| compound | system | method | remark | avg. effective CN of Si | ⟨d<sub>bond</sub>⟩ of Si [Å] | average Bader charge of Si [e] | average bond vector change in regions remote from the dopants [Å] |
|---|---|---|---|---|---|---|---|
| a free-standing (110) film of 6 cation layers cut from rutile (P42/mnm) GeO2 | 2×1 cell, bare, doped with 1 Si for Ge per 36 Å² cell, dopants in the outermost cation layer | r²SCAN+rVV10 | not checked against measurements | 4.9 | 1.762 | 3.21 | 0.00 |
| freestanding ZrO<sub>2</sub> membrane with (-111) faces and 6 cation layers, derived from the monoclinic P21/c polymorph | dopants in the middle layers: 1 Si for Zr in a bare 2×1 cell of 89 Å² | r²SCAN+rVV10 | not checked against measurements | 4.0 | 1.672 | 3.19 | 0.06 |